At the r²SCAN level, a Sb_Sn center (site 3 of 5) in Sn5Ge4Si (Cm) (1 in 15) shows a density of states N(E) averaged over approximately EF ± 0.4 eV of 0.134 states/eV per atom.
At the PBE level, an Al_Ru[0] center in Ru2RhNiAl4 (R-3m) (32-atom cell, from the pure elements) shows an energy of formation of 1.79 eV.
At the MACE-MPA-0+D3(BJ) (machine-learned potential) level, a Va_O[0] center (site 2 of 3) in MgSn5O6 (Cm) (36-atom cell, from the pure elements) shows an energy of formation of 3.94 eV.
At the PBEsol level, TiCrC2 (R-3m) (remark: doubtful) shows a density of states N(E) averaged over approximately EF ± 0.2 eV of 0.499 states/eV per atom and an average band velocity magnitude at EF of 2.788 10⁵ m/s.